Calculated properties

m-ZrO$_2$ (P21/c) with Ce on 6.25% of cation sites, dopants filling adjacent cation planes in turn normal to the polar-phase b axis, stress-free, Zr30Ce2O64 cell by HSE06 on r2SCAN+rVV10 geometries (remark: not checked against measurements) → highest occupied state relative to that of the ferroelectric Pca2_1 phase (anion alignment) -0.02 eV, CBM position referenced to the CBM of the polar Pca21 phase, using anion alignment 0.06 eV
adlayer of Cp on Al-terminated γ-TiAl(110), 1.83 nm² cell by optB88-vdW//rev-vdW-DF2 (remark: not checked against measurements; the surface itself rearranges) → average formation energy per adsorbate at a coverage of 4.9 nm⁻², relative to gas-phase CH$_4$ and H$_2$ 5.83 eV
the product complex of the gas-phase protolysis Cu(hfac)(vtms) + HCl → Cu(vtms)Cl + Hhfac, singlet; Hhfac: hexafluoroacetylacetone (enol), hfac: hexafluoroacetylacetonate, vtms: vinyltrimethylsilane, SiC5H12 by ωB97M-V//ωB97X-D3(BJ) (remark: not checked against measurements) → relative enthalpy at 298 K (vs. separated reactants) -23.8 kJ mol⁻¹
cobalt metal in #225, F diffusing interstitially, ferromagnetic, under 1 bar each of HF and H2, as if the solution stayed dilute and no compound formed by RPBE + harmonic transition-state theory (remark: not checked against measurements) → log₁₀ of the permeability Φ (atoms m⁻¹ s⁻¹) at 100 °C -43.9, log₁₀ of the permeability Φ (atoms m⁻¹ s⁻¹) at 400 °C -16.3, log₁₀ of the permeability Φ (atoms m⁻¹ s⁻¹) at 800 °C -3.5
sulfur at the Σ5 (210)[001] symmetric tilt grain boundary in fcc rhodium, one solute atom per 0.81 nm² by DFT (r2SCAN) (remark: this method missed its lab check) → segregation energy at the most stable site, relative to a substitutional site in bulk Rh (negative = favorable segregation) -1.81 eV
gas-phase reaction MoO2Br2 + SiF(OSiH3)3 → MoO2BrF + SiBr(OSiH3)3, second reactant: a molecular model of a fluoride; surface modeled: silica by PW6B95-D3(BJ)//ωB97X-D3(BJ) (remark: not checked against measurements) → reaction enthalpy ΔH$_r$ (298 K) 69.5 kJ mol⁻¹
NH$_3$* dissociation to NH$_2$* + H* on CH$_2$CHCH$_2$/Mo(110) with 2.7 CH$_2$CHCH$_2$ species/nm², 1.12 nm² cell by harmonic transition-state theory on rev-vdW-DF2 (remark: this method missed its lab check on clean surfaces' barriers; the barrier may be too high, as the path starts above the reactants' lowest state) → log10(k$_f$/s⁻¹) at 200 °C 5.4, log10(k$_f$/s⁻¹) at 300 °C 6.6, log10(k$_f$/s⁻¹) at 400 °C 7.5, base-10 logarithm of the per-site reverse rate constant in s⁻¹ at 300 °C and unit coverages -2.2
a single Cu adatom on one layer of pseudomorphic Ru on Ir(111) by transition-state theory on r2SCAN+rVV10 (remark: not checked against measurements; the program warned about an electronic state; the added element's arrangement is assumed) → hopping rate per path in the easiest direction at 25 °C 8.6e+09 s⁻¹, hopping rate per path in the easiest direction at 100 °C 2.6e+10 s⁻¹, hopping rate per path in the easiest direction at 250 °C 9.4e+10 s⁻¹
gas-phase dissociative ionization e⁻ + HfCl(NMe2)2 → HfCl(NMe2) + NMe2⁺ + 2 e⁻ by PBE0-D3(BJ)//ωB97X-D3(BJ) (remark: not checked against measurements; the spin-orbit correction may lower a closed shell slightly too much; a ground state's spin is unsure; the ion is taken intact, though it has a lower isomer) → E$_{th}$ (thermochemical, 0 K) 12.64 eV
In substituting for W in amorphous W$_2$N, mean over sites by DFT (r2SCAN) (remark: a learned potential made the glass) → electrons lost by In according to Bader charge analysis 0.12 e, atoms-in-molecules (AIM) volume of In 16.2 Å3, μ(In) 0.0 μ_B, distance from In to its nearest neighbor 2.58 Å
titanium monoboride in #62, (100) top surface, current in that plane and perpendicular to [010], single crystal with fully diffuse surfaces by r2SCAN + a Boltzmann size-effect model (remark: not checked against measurements; its bulk resistivity comes from a calculation that missed its lab check) → thin-film resistivity at 295 K and 5 nm thickness 34.9 μΩ cm, thin-film resistivity at 295 K and 10 nm thickness 28.5 μΩ cm, thin-film resistivity at 295 K and 20 nm thickness 25.1 μΩ cm
Si(100)-(2×1), with one OH and one H on each dimer, and every OH on the same side of the row, C atom (in C2H4O2; bonded to 3 H and C) of reacted acetic acid (inserted into a surface Si-Si bond), coverage 0.85 per nm² by r2SCAN on r2SCAN+rVV10 geometries (remark: other products may be lower) → initial-state Bader charge of C (no core hole) 0.06 e, Bader charge of C with the core hole (hole charge included) -1.08 e, Bader electron gain ΔN of the adsorbate in response to core ionization (overestimates the transferred charge) 0.22